Computed values

Al3As2Sb [P3m1], ε_[0001] = -0.75%, uniaxial / r2SCAN+D3(BJ) / average volume per atom: 24.6 Å³/atom
GeBiInSe4 [I-4m2] / GGA-PBEsol / average volume per atom: 25.3 Å³/atom
CuInClBr [Amm2] / rev-vdW-DF2 / average volume per atom: 22.6 Å³/atom
BC8 Si / PET-OMat-S (machine-learned potential) / Voigt–Reuss–Hill shear modulus: 50.93 GPa / E_Hill: 126.7 GPa / elastic constant C11: 155.1 GPa / elastic constant C12: 46.11 GPa / elastic constant C44: 48.69 GPa / VRH Poisson's ratio: 0.244; vs expt.: Si (Fd-3m): shear modulus = 66.2 GPa, Young's modulus = 165 GPa; Si (diamond cubic, Fd-3m): Poisson's ratio = 0.28 (300 K, (100) orientation)